compound & space group & theory & magnetic moment [μB per atom] \\
\hline
Na$_2$LiFeF$_6$ & P-3m1, no. 164 & r2SCAN meta-GGA & 0.50 \\